Calculated properties

## Ge8H24N6NiO4 in P-1
rVV10 results
remark: doubtful
electron effective mass m*: 4.05 m_0

## Ca3V2O8 in C2/m, -2.25% uniaxial strain along [010]
r2SCAN meta-GGA results
electron effective mass m*: 2.07 m_0

## orthorhombic MgSiN2 in Pna21, +0.8% uniaxial strain along [001]
r2SCAN meta-GGA results
electron effective mass m*: 0.36 m_0

## GeSi2O6 in C222, (001)-plane biaxial strain: +1.6%, cell clamped out of plane
r2SCAN meta-GGA results
electron effective mass m*: 0.53 m_0